Computed values

Q: What does r²SCAN+U give for HfV2O6 (space group C2/m)?
A: The r2SCAN+U BTE phonon MFP at 50% thermal conductivity accumulation at room temperature is 35.3 nm, the 4-phonon to total scattering rate ratio τ_4ph⁻¹/τ_tot⁻¹ for heat-carrying modes (phonon BTE, r2SCAN+U, 300 K) is 9.0 % and the normalised phonon thermal conductivity κph/κph,bulk at grain size d = 50 nm and T = 300 K (r2SCAN+U) is 57.7 %.

Q: What does r²SCAN give for the (011) surface of CaYZn10 (space group Pmmm)?
A: The specific surface energy is 1.17 J m⁻².

Task: estimate the HSE06+D3 result for InSiTe3 (space group P-31m).
Answer: formation energy from the elements -0.28 eV atom⁻¹

Q: What does Boltzmann equation in r²SCAN+U give for La4Cu3MoO12 (space group P2_1/m)?
A: The wave-like tunneling fraction of the lattice thermal conductivity at room temperature from the Boltzmann transport equation with r2SCAN+U is 25.19 % and the mean fractional linewidth ⟨Γ/ω⟩ at room temperature from the r2SCAN+U phonon Boltzmann equation is 3.70 %.

Q: What does r²SCAN+rVV10 give for Zn2VO4 (space group P4122) (remark: the magnetic order is undecided)?
A: The maximum local moment m_max is 0.80 μ_B, the saturation magnetic polarisation Js is 0.16 T and the ferromagnetic stabilization energy relative to the lowest competing magnetic order is 0.0 meV per magnetic atom.

Task: estimate the r²SCAN result for BaHfSi3O9(11-20) surface (space group P-6c2).
Answer: specific surface energy 1.50 J m⁻²

Q: What does r²SCAN with the gap of HSE06, with independent particles give for LaBN2 (space group P-1)?
A: The film extinction coefficient at 532 nm is 0.00 and the 532 nm refractive index (RI) of the film is 2.53.

Task: estimate the r²SCAN result for BaGe6N8 (space group Imm2).
Answer: modulus of rigidity (G) 79 GPa and elastic modulus 197 GPa

Q: What does a fit to the RPA's screening (on r²SCAN's bands) give for Lu2Zr2O7 (space group C2/m)?
A: The reciprocal screening length is 1.35 Å⁻¹.

Q: What does an independent-particle absorption spectrum (r²SCAN+U, shifted to HSE06's gap) give for spinel CdFe2O4 (space group Fd-3m) (gap: HSE06, wavelength: 589, thickness: 30)?
A: The calculated absorption onset relative to the band gap is 0.08 eV, the index of refraction at 589 nm is 2.28 and the Δn at 589 nm is 0.002.
In the lab, it shows a refractive index of 2.39 (at 589 nm).

Q: What does r²SCAN with independent particles and r²SCANh's gap give for sodium trititanate (space group P2_1/m) (gap: own, wavelength: 546, thickness: 500)?
A: The difference in optical absorption threshold between polarizations is 0.30 eV, the α(546 nm) is 0.00 per μm, the maximum theoretical power conversion efficiency (PCE) of a solar absorber layer 500 nm thick is 0.0 %, the high-frequency dielectric constant ε∞ in the independent-particle approximation is 4.17 and the Abbe value is 23.1.

Task: estimate the r²SCAN result for Mn3Sn2(001) surface (space group Pnma).
Answer: work function Φ 4.25 eV

Task: estimate the r²SCAN result for Ba5Ag6 (space group Cmmm).
Answer: average volume per atom 34.9 Å^3/atom

Q: What does GGA-PBEsol give for YCo2Ge2 (space group I4/mmm)?
A: The volumetric mass density is 7.67 g/cc, the formation energy with respect to competing phases is -65 meV/atom and the total DOS at the Fermi energy is 0.59 per eV per atom.

Q: What does r²SCAN, from the optical spectrum give for NbMoTe4 (space group P-6m2)?
A: The intraband plasma energy ħω_p is 1.98 eV.

Task: estimate the r²SCAN+U result for CaCoTi(PO4)3 (space group R3c).
Answer: average volume per atom 12.7 Å^3/atom